First-principles data

Calculations on the bound C–vacancy pair, with the vacancy on the N site, in Nb₂N (P-31m) (the lowest of the inequivalent N sites, C next to 6 Nb) with r²SCAN (remark: not checked against measurements; the lowest interstitial has a host atom off its site, which may take a high barrier to reach; in the undisturbed crystal it would dissolve less, bind to vacancies more strongly and perhaps move faster) yield a ZPE-uncorrected E_bind(C_i–vacancy) with attraction taken as positive of 2.00 eV and an interstitial C–vacancy binding energy including zero-point energy (positive = attractive) of 2.00 eV. With r²SCAN, we obtain for H in an interstitial position paired with a Sn-on-In substitution (Hᵢ–Sn_{In}) in zinc-blende InP (charge 0, C3v symmetry, local vibrational mode: the 2nd highest of 4, a bend or wag of H across its bond to P, 2-fold degenerate) a H→D isotope shift of the defect's harmonic vibrational frequency of -216.9 cm-1 and a ν(H)/ν(D) (harmonic, H → D at the defect) of 1.390. Calculations on the reactant complex of the gas-phase silylation Ni(dmap)2 + SiH2Cl2 → Ni(SiHCl2)(dmap) + Hdmap (singlet; Hdmap: 1-dimethylamino-2-propanol, dmap: 1-dimethylamino-2-propoxide) with r²SCAN-D4//ωB97X-D3(BJ) (remark: not checked against measurements; spin-contaminated) yield an enthalpy relative to the separated reactants at 298 K of -34.1 kJ mol⁻¹. With r²SCAN on r²SCAN+rVV10 geometries, we obtain for an N atom (bonded to 2 C and Hf, and to Ta of the surface; N-C 1.47 Å, N-Hf 2.29 Å, N-surface Ta 2.30 Å; one of 2 alike) of intact adsorbed Hf(NMe2)4 on bare cubic TaN(100), distorted (coverage 0.65 per nm²) (remark: the thin slab distorts; the surface is metastable, as it has a lower form; the hole is probably overscreened in this small cell) a Bader charge on N in the core-hole state, including the charge of the hole of -1.21 e and a core-hole-induced increase in the adsorbate's Bader electron count (overestimates CT) of 0.53. With r²SCAN, we obtain for H in an interstitial position paired with a Cl-on-S substitution (Hᵢ–Cl_{S}) in 2H-MoS₂ (P6₃/mmc) (2H polytype, at the measured lattice, charge -1, Cs symmetry, local vibrational mode: the highest of 4, mainly a stretch of Mo-H) a proportion of the vibrational mode's kinetic energy localised on the hydrogen of the defect of 0.99 and a vibration angle of the defect's H atom with respect to the c-axis of 71 °. Calculations on a bilayer of GaSe-type Ga2SSe (S-Ga-Ga-Se from the bottom) in AbbA CbbC stacking (sites lettered from the bottom, anions in capitals) with optB86b-vdW (remark: not checked against measurements; sensitive to the choice of valence shells) yield a ΔE relative to AbbA BaaB stacking of -1.51 meV per unit cell and a vertical separation between the closest atomic planes of neighboring layers of 3.153 Å. With optB88-vdW//rev-vdW-DF2, we obtain for the splitting of surface-bound SiBr₃N(CH₃)₂ into surface-bound SiBr₂N(CH₃)₂ and one bromine adatom on the molybdenum/silicon-terminated (110) face of tetragonal MoSi₂ (remark: the same calculation in rev-vdW-DF2 missed its lab check; an adsorbate has partly split; further bonds break past the saddle) an E_a from the adsorbed reactant of 0.16 eV. Calculations on an H-occupied O vacancy in amorphous In-Ti oxide with In:Ti = 5:1 (mean over 3 sites with 3 In around the site) with HSE (remark: a learned potential made the glass; not checked against measurements; in r2SCAN it would probably ionise first at some sites) yield a minimum one-step migration barrier of H from a metal cation to a lattice oxygen, giving OH, in the +1 charge state of 1.16 eV. Calculations on an O interstitial paired with a Si-on-Ga substitution (Oᵢ–Si_{Ga}) in β-Ga₂O₃ (charge +1, at a 4-fold site of Ga and a 3-fold site of O, Cs symmetry, local vibrational mode: the 2nd highest of 5) with r²SCAN yield a proportion of the vibrational mode's kinetic energy localised on the silicon of the defect of 0.39, a fraction of the mode's kinetic energy on one O atom 1.64 Å from the defect Si atom of 0.26, a mode kinetic energy fraction on O at 1.63 Å from the defect Si atom (higher value of 2 such neighbors) of 0.11, a fraction of the mode's kinetic energy on an O atom 1.63 Å from the defect's Si (smaller fraction of 2 such atoms) of 0.09, a proportion of the vibrational mode's kinetic energy localised on the oxygen of the defect of 0.06 and a fractional contribution to the kinetic energy of the mode from one oxygen atom located 1.43 Å from the defect oxygen of 0.03. With r²SCAN, we obtain for Zr on La's site next to interstitial H in hexagonal La2O3 (P-3m1) (charge -2) (remark: such values missed their lab check, which had only other elements) a mean initial-state La 3d binding energy shift of 2 atoms at 6.3 Å from the defect centre, relative to the pristine crystal of -0.27 eV. With ωB97X-D3(BJ), we obtain for the transition state of the gas-phase ligand exchange Ta(N(CH3)2)5 + SiH2Cl2 → Ta(N(CH3)2)4Cl + SiH2ClN(CH3)2 (singlet path, step 1 of 2) a modulus of the imaginary frequency ω‡ of 79 cm-1 and a q_Hirshfeld (first reactant fragment) of -0.02 e. With HSE06 on r²SCAN+rVV10 geometries, we obtain for S-substituted zinc blende ZnO (4.17% of anion sites) (stress-free, Zn48O46S2 cell) (remark: this method missed its lab check) a calculated E_g (counting any defect levels) of 2.36 eV. With HSE06 ΔSCF on r²SCAN geometries, we obtain for an O atom (neighbours Ga at 1.86 Å (which has 4 O), Ga at 1.95 Å (5 O), In at 2.16 Å (4 O); 3.64 Å from the defect) at interstitial H (charge -1; as H on metal; nearest metals In at 1.7 Å, Zn at 2.7 Å, Zn at 2.9 Å, Ga at 3.3 Å and Ga at 3.8 Å) in amorphous oxide with a metal composition of In:Ga:Zn = 2:3:1 (remark: not checked against measurements; a learned potential made the glass; usually not the lowest form at this charge; includes a lasting rearrangement of the glass; without the cell's charged background, about 0.2 eV higher per unit of positive charge) a ΔE_B(O 1s) with respect to the pristine-film O average of 0.34 eV. With CCSD(T)//ωB97X-D3(BJ), we obtain for the isolated-molecule dissociation Co(allyl)(CO)₂ → Co(CO)₂ + allyl (remark: not checked against measurements; some of this molecule's thresholds have a large triples correction) a bond strength (BDE, 0 K) of 3.09 eV. Calculations on a Cr-on-Si substitution (CrSi) in 3C-SiC (F-43m) (3C polytype, charge 0, spin 1, about Td symmetry, nucleus: Si with 4 C at 1.89 Å, 4.36 Å from the atom with the most spin, mean of 6 alike) with DD-PBE0 on HSE06 geometries (remark: the isotropic part lacks core polarization) yield a ²⁹Si Fermi contact term of -0.52 MHz and an anisotropic part b of the silicon-29 hyperfine interaction (where A∥ = a + 2b) of -0.21 MHz. Calculations on Se on S's site beside a vacancy of S in the same plane in free-standing monolayer 2H-WS2 with rev-vdW-DF2 (remark: a lower bound, as the guest's own compounds aren't counted; not checked against measurements) yield a formation energy of the neutral defect (W-rich, Se from solid Se) of 0.94 eV and a formation energy of the neutral defect (S-rich, Se from solid Se) of 3.43 eV. With HSE, we obtain for a N-on-O substitution (NO) in zircon (ZrSiO₄) (net spin 1 μB at charge +2 and 0 μB at charge +1, in a metastable form at charge +2) (remark: one charge is never the lowest (negative U); the same atoms are lower as another defect; such values missed their lab check) a Franck–Condon relaxation energy in charge state +2 after a vertical transition from charge state +1 of 1.28 eV, a HR factor, q = +2, starting at the q = +1 geometry of 25, an energy of the effective phonon mode at charge +2, 1D configuration coordinate for the +2/+1 transition of 45 meV, a Franck–Condon relaxation energy in charge state +1 after a vertical transition from charge state +2 of 1.43 eV, a HR factor, q = +1, starting at the q = +2 geometry of 26 and an energy of the effective phonon mode at charge +1, 1D configuration coordinate for the +2/+1 transition of 50 meV. Calculations on Nb_6 cluster adsorbed on Ta(110) (lowest heaped or upright form) with r²SCAN+rVV10 yield a shortest intracluster Nb–Nb distance of 2.55 Å, a d_min(Ta_surf) of 2.59 Å, a Bader charge transfer from the cluster to the support (positive when the cluster loses electrons) of -0.24 e, a cluster-projected net spin moment, Hirshfeld scheme of 0.0 Bohr magnetons and an adhesion energy relative to the free cluster frozen in its supported geometry (positive = bound) of 20.43 eV. Calculations on the reaction N2H4* → NH2NH* + H* on Mo(110) precovered with 1.1 PhMe per nm² (1.75 nm² cell) with rev-vdW-DF2 (remark: not checked against measurements) yield a reaction energy with each species adsorbed separately of -1.34 eV. Calculations on Zn_Si near the a-SiO₂/a-InGaZnO₄ interface (1.0 Å into the amorphous SiO2 from interface 1, at a site bonded to 4 O, Fermi level at the VBM of amorphous InGaZnO4, against hcp Zn and Si) with HISS (remark: one site in one model; includes a wider rearrangement of the stack; not converged with the cell's size; a hybrid's energy for a metal is a doubtful reference; not checked against measurements) yield a ΔH_f (q = +2) of 4.85 eV and a ΔH_f (q = +1) of 6.33 eV. With r²SCAN+rVV10 on rev-vdW-DF2 geometries, we obtain for an ordered monolayer of the carboxylic acid C7HF5O2 (R-COOH → RCOO* + H*, R = pentafluorophenyl, H* on a surface anion) on (001) face of bare monoclinic HfO₂ (remark: this kind of calculation missed its lab check; at one density or more, includes a rearrangement of the surface; at one density or more, the reference surface relaxed to a lower form) a packing density with the lowest energy per molecule among 1.9, 2.53 and 3.79 of 2.53 molecules/nm². Calculations on B_Si–H complex near the SiO₂/Si(001) interface (model 3) (3.5 Å into the Si from interface 1) with r²SCAN (remark: one site in one model; not checked against measurements) yield a binding energy E_b (> 0 if bound) with respect to the H interstitial 8.3 Å deep in Si, for E_F at the Si VBM of 1.40 eV, a binding energy E_b vs. H_i located 8.3 Å into the Si (E_F at mid-gap of Si, positive = bound) of 1.40 eV and an E_b (relative to H_i at 8.3 Å depth in Si, E_F = E_C of Si, positive if bound) of 1.04 eV. Calculations on an O atom (bonded to 4 Zn; 3.27 Å from the defect) at an O vacancy (charge 0; the missing O was bonded to 1 In, 1 Ga and 2 Zn; nearest metals Zn at 1.8 Å, In at 1.9 Å, Zn at 1.9 Å, Ga at 2.5 Å and Zn at 3.4 Å) in amorphous In-Ga-Zn oxide (In:Ga:Zn = 1:1:2) with HSE06 on r²SCAN geometries (remark: such values missed their lab check; a learned potential made the glass) yield a ¹⁷O quadrupolar coupling constant C_Q of 3.26 MHz. With rev-vdW-DF2, we obtain for an adlayer of CH3O on Co/Si-terminated CoSi2(110) (1.21 nm² cell) (remark: not checked against measurements; the surface itself rearranges; at best metastable in rev-vdW-DF2; may be far too high, as forms that rebuild the surface were set aside) a ΔE_f per adsorbate at θ = 13.2 nm⁻² (ref. CH₄(g), H₂O(g), H₂(g)) of 0.91 eV. With ωB97M-V/SMD//B3LYP-D4, we obtain for Si-Si bond oxidation in an aqueous medium with HO₂⁻ as the oxidant (silicon represented by a Si(SiH₃)F₂-SiH₃ cluster) (6 further explicit waters, etchant at 1 mol/L, multistep oxidation) (remark: this method missed its lab check; another of the molecules may react from a side branch more easily) a free energy of activation ΔG_act (25 °C, max. rise from reactants or any prior minimum) of 30.5 kJ mol⁻¹ and a common logarithm of the transition-state theory (TST) rate per bond per second in 1 molar etchant at 25 °C of 7.4. With r²SCAN+rVV10, we obtain for the reaction Si-CH3 + CH3OH → Si-OCH3 + CH4 of one molecule with one Si-CH3 bond in organosilicate glass (SiCOH) with one methyl group to three Si (modelled as Si30C10O55H30) (at one 1.83 Å bond picked as typical, with the attacked Si bonded to O at 1.61, O at 1.62, O at 1.64 and C at 1.83 Å, and the leaving C to 3 H and 1 Si at angles of 110°, 111° and 112° to the bond, in the product) (remark: the glass is a bond-switching model) a Bader charge on the attacked Si atom of 3.26 e and a Bader charge q of the O from the incoming molecule of -1.39 e. Calculations on the reaction O-SiH2(SiH3)* + O3 → O-SiH(SiH3)(OOOH)* (oxidant's insertion; following O-H* + Si3H8 → O-SiH2(SiH3)* + SiH4; the grafted Si is bonded to one O of the surface) on α-cristobalite SiO2(101) with 4.9 single silanols per nm² (1.63 nm² cell) with RPBE//r²SCAN+rVV10 (remark: not checked against measurements; one determinant describes ozone poorly) yield an energy barrier measured from the adsorbed state of 0.17 eV, a ΔE‡ measured from the infinitely separated reactants of 0.24 eV, a backward reaction barrier of 3.04 eV and an overall kinetic barrier (largest cumulative energy climb between any state and a later one) of 0.24 eV. Calculations on the bound I–vacancy pair, with the vacancy on the Ru site, in RuSi (Pm-3m) (I next to 8 Si and 6 Ru, including the vacancy's formation, I taken from HI with release of H2, removed Ru referred to the pure element) with r²SCAN (remark: not checked against measurements) yield a solution energy without ZPE correction of 9.69 eV and a solution energy E_sol including zero-point energy of 9.70 eV. Calculations on Os/TiN(111) (Ti-terminated, clean), single adatom with rev-vdW-DF2 yield a shortest adatom–Ti bond length at the saddle point of the hop with the lowest activation energy of 2.32 Å, a perpendicular height at the transition state for the most favourable hop, referenced to the clean surface's highest atom of 1.78 Å, a net atomic charge from Bader analysis at the saddle of the easiest hop of -1.25 e and an adatom spin moment magnitude (Hirshfeld) at the lowest-barrier hopping saddle point of 0.04 Bohr magnetons. Calculations on the Langmuir–Hinshelwood step Al(N(CH₃)₂)2* + NiCl₂* → Al(N(CH₃)₂)2Cl* + NiCl* on the Al-terminated Ni₂Al₃(10-11) slab with optB88-vdW//rev-vdW-DF2 (remark: this method puts whole depositions too far uphill) yield a reaction energy with each species adsorbed separately of -0.69 eV. Calculations on interstitial silicon near the interface of SiO₂ on Si₃N₄ (2.3 Å into the amorphous Si3N4 from interface 1, bonded to 2 N at charge +2, bonded to 1 N + 3 Si at charge -2) with HSE (remark: one site in one model; shallow levels aren't counted; includes a wider rearrangement of the stack; its rebonding leaves an atom further out short of a bond; the defect moves or rebonds away from this site) yield an energetically favored charge state with the Fermi level at the top of the valence band of amorphous Si₃N₄ of 2 e and a most stable charge state when E_F lies at the CBM of a-Si₃N₄ of -2 e. With GGA-PBEsol, we obtain for the band of the in-plane vibration of H bonded to three Rh (the higher in wavenumber of 2 such; one mode per cell) at the reacting site before the step F* + H* → HF (earlier: HF dissociates at a bond to H) on bare rhodium (111) substrate (1.0 nm² cell) (remark: such values missed their lab check in r2SCAN+rVV10) a harmonic frequency of 822 cm-1.